Task: estimate the r2SCAN+rVV10 result for ZnSi3As2 (P-3m1).
Answer: density 3.93 g/cm³, energy above competing phases 153 meV/atom, cohesive energy 3.73 eV/atom and states at Fermi level 0.06 per eV per atom

Task: estimate the DFT (r2SCAN) result for HgGe$_{2}$Si$_{20}$P$_{6}$H$_{6}$ (R$\bar{3}$).
Answer: density 2.36 g/cm³, energy above competing phases 46 meV/atom and cohesive energy 3.90 eV/atom